First-principles data

r2SCAN+rVV10//rev-vdW-DF2 gives Ru(CH3C(O)CHC(CH2)O)(acac) adsorbed on Ru(10-11) (acac: acetylacetonate) (remark: the same calculation in rev-vdW-DF2 missed its lab check) a formation energy (against Ru(s), CH4(g), H2O(g) and H2(g)) of 8.24 eV.